| Formula | Symmetry | experiment | Functional | E$_{f}$ [eV/atom] |
|---|---|---|---|---|
| In$_{2}$Ga$_{3}$Sb$_{2}$As$_{3}$ | No. 44 | - | PBE | -0.20 |
| HfTi$_{4}$C$_{2}$N$_{3}$ | No. 160 | - | PBEsol | -1.54 |
| AlCu | No. 166 | AlCu (C2/m): formation enthalpy -9.8 kcal/mol (298 K) | PBE | -0.12 |
| bismuth antimonide | No. 216 | - | MACE-MPA-0 (machine-learned potential) | 0.22 |